{"formula": "orthorhombic Pd3Ni5", "sg": "Cmmm, No. 65", "xc": "GGA-PBEsol", "density [g/cm3]": 10.53, "average nearest-neighbor distance ⟨d_NN⟩ [angstrom]": 2.536, "length of lattice vector a [angstrom]": 7.178, "lattice parameter b [angstrom]": 7.350, "c [angstrom]": 3.663, "average distance d_avg from Pd to the 12 nearest atoms [angstrom]": 2.582}
{"formula": "Mg5BeNiO8", "sg": "Immm", "xc": "HSE", "density [g/cm3]": 3.853, "average nearest-neighbor distance ⟨d_NN⟩ [angstrom]": 1.947, "length of lattice vector a [angstrom]": 5.647, "lattice parameter b [angstrom]": 5.841, "c [angstrom]": 8.288, "average distance d_avg from Mg to the 6 nearest atoms [angstrom]": 2.067}
{"formula": "Pb8Se3S3", "sg": "C2/m", "xc": "GGA-PBEsol", "density [g/cm3]": 8.590, "average nearest-neighbor distance ⟨d_NN⟩ [angstrom]": 2.927, "length of lattice vector a [angstrom]": 27.30, "lattice parameter b [angstrom]": 4.012, "c [angstrom]": 7.049, "β (conventional cell) [degrees]": 94.39}
{"formula": "triclinic Co4Pd5PtNi2", "sg": "P1, No. 1", "xc": "GGA-PBEsol", "density [g/cm3]": 11.68, "average nearest-neighbor distance ⟨d_NN⟩ [angstrom]": 2.498, "length of lattice vector a [angstrom]": 5.287, "lattice parameter b [angstrom]": 5.290, "c [angstrom]": 6.852, "average distance d_avg from Pd to the 12 nearest atoms [angstrom]": 2.651}
{"formula": "tetragonal La2Os4GaCu3C2", "sg": "I4mm, No. 107", "xc": "r²SCAN", "density [g/cm3]": 11.76, "average nearest-neighbor distance ⟨d_NN⟩ [angstrom]": 2.287, "length of lattice vector a [angstrom]": 5.753, "c [angstrom]": 11.29, "average distance d_avg from Ga to the 5 nearest atoms [angstrom]": 2.537, "average distance d_avg from Cu to the 5 nearest atoms [angstrom]": 2.569}
{"formula": "monoclinic W6Mo3Cr3C2N10", "sg": "Cm, No. 8", "xc": "GGA-PBEsol", "density [g/cm3]": 12.50, "average nearest-neighbor distance ⟨d_NN⟩ [angstrom]": 2.089, "length of lattice vector a [angstrom]": 4.847, "lattice parameter b [angstrom]": 8.398, "c [angstrom]": 11.17, "β (conventional cell) [degrees]": 90.16}
{"formula": "tetragonal La2PbGe2", "sg": "P4/mbm, No. 127", "xc": "r²SCAN", "density [g/cm3]": 7.672, "average nearest-neighbor distance ⟨d_NN⟩ [angstrom]": 2.911, "length of lattice vector a [angstrom]": 7.838, "c [angstrom]": 4.441, "average distance d_avg from Pb to the 4 nearest atoms [angstrom]": 3.158}
{"formula": "tetragonal Mn4NiPd5Cu2", "sg": "I4/mmm, No. 139", "xc": "r²SCAN", "density [g/cm3]": 9.251, "average nearest-neighbor distance ⟨d_NN⟩ [angstrom]": 2.623, "length of lattice vector a [angstrom]": 4.349, "c [angstrom]": 17.80, "average distance d_avg from Pd to the 14 nearest atoms [angstrom]": 2.805, "average distance d_avg from Ni to the 14 nearest atoms [angstrom]": 2.813}
{"formula": "triclinic Pd8CdGa3", "sg": "P1, No. 1", "xc": "r²SCAN", "density [g/cm3]": 10.69, "average nearest-neighbor distance ⟨d_NN⟩ [angstrom]": 2.576, "length of lattice vector a [angstrom]": 4.646, "lattice parameter b [angstrom]": 6.733, "c [angstrom]": 6.839, "average distance d_avg from Cd to the 12 nearest atoms [angstrom]": 2.877}
{"formula": "triclinic In4Al4As5PSb2", "sg": "P1, No. 1", "xc": "HSE", "density [g/cm3]": 4.747, "average nearest-neighbor distance ⟨d_NN⟩ [angstrom]": 2.515, "length of lattice vector a [angstrom]": 7.287, "lattice parameter b [angstrom]": 8.433, "c [angstrom]": 8.469, "average distance d_avg from P to the 4 nearest atoms [angstrom]": 2.502}
{"formula": "Cs3KAg2SbAs", "sg": "Pm", "xc": "HSE", "density [g/cm3]": 4.559, "average nearest-neighbor distance ⟨d_NN⟩ [angstrom]": 3.146, "length of lattice vector a [angstrom]": 6.748, "lattice parameter b [angstrom]": 6.645, "c [angstrom]": 7.217, "β (conventional cell) [degrees]": 106.9}
{"formula": "La2TiN2TeS", "sg": "I4mm", "xc": "HSE", "density [g/cm3]": 6.117, "average nearest-neighbor distance ⟨d_NN⟩ [angstrom]": 2.445, "mean nearest-neighbor distance d_NN(S) [angstrom]": 2.414, "mean nearest-neighbor distance d_NN(Te) [angstrom]": 3.207}
{"formula": "Mg5SeS3Te", "sg": "Cm", "xc": "HSE", "density [g/cm3]": 3.564, "average nearest-neighbor distance ⟨d_NN⟩ [angstrom]": 2.565, "length of lattice vector a [angstrom]": 12.03, "lattice parameter b [angstrom]": 5.438, "c [angstrom]": 8.523, "β (conventional cell) [degrees]": 134.8}
{"formula": "cubic Zr4Au4Al3Ga", "sg": "P-43m, No. 215", "xc": "HSE", "density [g/cm3]": 8.762, "average nearest-neighbor distance ⟨d_NN⟩ [angstrom]": 2.711, "length of lattice vector a [angstrom]": 6.274, "average distance d_avg from Ga to the 4 nearest atoms [angstrom]": 2.734, "average distance d_avg from Al to the 4 nearest atoms [angstrom]": 2.711}
{"formula": "triclinic W2TlInO2Br8", "sg": "P-1, No. 2", "xc": "r²SCAN+rVV10", "density [g/cm3]": 6.266, "average nearest-neighbor distance ⟨d_NN⟩ [angstrom]": 2.448, "length of lattice vector a [angstrom]": 6.749, "lattice parameter b [angstrom]": 7.581, "c [angstrom]": 8.591, "average distance d_avg from Tl to the 8 nearest atoms [angstrom]": 3.332}
{"formula": "orthorhombic Ta3Mn3Co3Al2Ga", "sg": "Imm2, No. 44", "xc": "r²SCAN", "density [g/cm3]": 10.89, "average nearest-neighbor distance ⟨d_NN⟩ [angstrom]": 2.547, "length of lattice vector a [angstrom]": 4.169, "lattice parameter b [angstrom]": 12.51, "c [angstrom]": 5.897, "average distance d_avg from Ga to the 8 nearest atoms [angstrom]": 2.562}
{"formula": "rhombohedral Zn3CdO8", "sg": "R-3, No. 148", "xc": "GGA-PBEsol", "density [g/cm3]": 5.860, "average nearest-neighbor distance ⟨d_NN⟩ [angstrom]": 1.706, "length of lattice vector a [angstrom]": 7.028, "c [angstrom]": 8.677, "average distance d_avg from Zn to the 6 nearest atoms [angstrom]": 2.115, "average distance d_avg from Cd to the 6 nearest atoms [angstrom]": 2.267}
{"formula": "orthorhombic CaPbGeO4", "sg": "Fdd2, No. 43", "xc": "GGA-PBEsol", "density [g/cm3]": 6.144, "average nearest-neighbor distance ⟨d_NN⟩ [angstrom]": 1.954, "length of lattice vector a [angstrom]": 6.488, "lattice parameter b [angstrom]": 12.76, "c [angstrom]": 10.03, "average distance d_avg from Ca to the 6 nearest atoms [angstrom]": 2.370}
{"formula": "K2RbTlCd2Si2S8", "sg": "P222", "xc": "HSE", "density [g/cm3]": 3.709, "average nearest-neighbor distance ⟨d_NN⟩ [angstrom]": 2.480, "length of lattice vector a [angstrom]": 6.562, "lattice parameter b [angstrom]": 7.811, "c [angstrom]": 7.908, "average distance d_avg from Tl to the 14 nearest atoms [angstrom]": 3.538}
{"formula": "orthorhombic FeNi4Al3", "sg": "Cmmm, No. 65", "xc": "GGA-PBEsol", "remark": "not the ground state", "density [g/cm3]": 6.691, "average nearest-neighbor distance ⟨d_NN⟩ [angstrom]": 2.449, "length of lattice vector a [angstrom]": 5.757, "lattice parameter b [angstrom]": 8.007, "c [angstrom]": 4.001, "average distance d_avg from Fe to the 8 nearest atoms [angstrom]": 2.468}
{"formula": "Zr6SiGe5", "sg": "C2", "xc": "r²SCAN", "density [g/cm3]": 7.001, "average nearest-neighbor distance ⟨d_NN⟩ [angstrom]": 2.658, "length of lattice vector a [angstrom]": 8.581, "lattice parameter b [angstrom]": 10.11, "c [angstrom]": 5.420, "β (conventional cell) [degrees]": 108.8}
{"formula": "Fe5Sb2As2", "sg": "Imm2", "xc": "r²SCAN", "density [g/cm3]": 7.626, "average nearest-neighbor distance ⟨d_NN⟩ [angstrom]": 2.474, "length of lattice vector a [angstrom]": 3.913, "lattice parameter b [angstrom]": 10.50, "c [angstrom]": 7.126, "average distance d_avg from Sb to the 7 nearest atoms [angstrom]": 2.686}
{"formula": "Co3Cu2NiAl6", "sg": "Pm", "xc": "r²SCAN", "density [g/cm3]": 6.129, "average nearest-neighbor distance ⟨d_NN⟩ [angstrom]": 2.457, "length of lattice vector a [angstrom]": 6.458, "lattice parameter b [angstrom]": 2.832, "c [angstrom]": 8.171, "β (conventional cell) [degrees]": 108.0}
{"formula": "tetragonal Mg2ZnCdS3Se", "sg": "P4/mmm, No. 123", "xc": "GGA-PBEsol", "density [g/cm3]": 4.516, "average nearest-neighbor distance ⟨d_NN⟩ [angstrom]": 2.641, "length of lattice vector a [angstrom]": 5.281, "c [angstrom]": 5.294, "average distance d_avg from Cd to the 6 nearest atoms [angstrom]": 2.643, "average distance d_avg from Zn to the 6 nearest atoms [angstrom]": 2.643}